First-principles data

Task: estimate the r²SCAN+rVV10 result for Bi₂Ga₂Sc₅ [Cmce].
Answer: density 6.35 g/cm³, energy above competing phases -39 meV/atom, cohesive energy 4.37 eV/atom and states at Fermi level 0.36 per eV per atom

Q: What does DFT-r2SCAN give for Ti2Mn4Al3 [P-3m1]?
A: The density is 5.15 g/cm³, the energy above competing phases is 23 meV/atom, the cohesive energy is 3.99 eV/atom and the states at Fermi level is 0.46 per eV per atom.

Q: What does r²SCAN+rVV10 give for Sc₂GeTe₄ [R3̄m]?
A: The density is 5.49 g/cm³, the energy above competing phases is 76 meV/atom and the cohesive energy is 4.19 eV/atom.

Task: estimate the DFT-r2SCAN result for Ta₅Sr₂O₉ [P4/mmm].
Answer: density 9.86 g/cm³, energy above competing phases 48 meV/atom, cohesive energy 7.12 eV/atom and states at Fermi level 0.13 per eV per atom

Q: What does DFT-r2SCAN give for BeYNdCaO₅ [Pna2₁]?
A: The density is 5.74 g/cm³ and the energy above competing phases is -6 meV/atom.

Task: estimate the DFT-r2SCAN result for LaThTe6 [Amm2].
Answer: density 7.16 g/cm³, energy above competing phases 15 meV/atom, cohesive energy 4.12 eV/atom and states at Fermi level 0.21 per eV per atom

Q: What does DFT-r2SCAN give for BaGa2B2O7 [Cmcm]?
A: The density is 4.59 g/cm³, the energy above competing phases is -7 meV/atom and the cohesive energy is 5.90 eV/atom.

Task: estimate the DFT-r2SCAN result for NpCu₂Sr₂S₅ [C2/m].
Answer: density 5.35 g/cm³, energy above competing phases -54 meV/atom and cohesive energy 4.74 eV/atom